First-principles data

Formula, Symmetry, System, Functional, Remark, Result
monoclinic HfO2, P21/c, "interstitial Au, charge +2, spin 1/2, about Ci symmetry, nucleus: Hf with 7 O at 2.04 to 2.22 Å, 2.99 Å from the atom with the most spin, mean of 2 alike", r²SCAN on HSE06 geometries, this charge is never the stable one, atomic spin population (Voronoi partitioning) -0.004 electrons
Si (silicon), -, "substitutional Au atom adjacent to a substitutional Al atom, charge +1, spin 1/2, about Cs symmetry, nucleus: Si with 4 Si at 2.33 to 2.36 Å, 6.17 Å from the atom with the most spin, mean of 2 alike", PBEsol on HSE06 geometries, -, atomic spin population (Voronoi partitioning) 0.025 electrons
4H-silicon carbide, -, "H at an interstitial site adjacent to As incorporated on the Si sublattice, 4H polytype, charge +1, spin 1/2, on the quasi-cubic site of Si, about Cs symmetry, nucleus: Si with 4 C at 1.87 Å and 1 H at 1.94 Å, 3.26 Å from the atom with the most spin", PBEsol on HSE06 geometries, this charge is never the stable one, atomic spin population (Voronoi partitioning) 0.022 electrons
α-quartz silica, -, "Cr incorporated on the Si sublattice, charge 0, spin 1, about C2 symmetry, nucleus: Cr with 4 O at 1.74 Å, part of the defect and with the most spin", HSE, -, atomic spin population (Voronoi partitioning) 1.807 electrons; atomic s spin population ρs (PAW sphere) 0.015 electrons; PAW-sphere p spin population of the atom 0.006 electrons; Nd↑ − Nd↓ in the atom's PAW sphere 1.804 electrons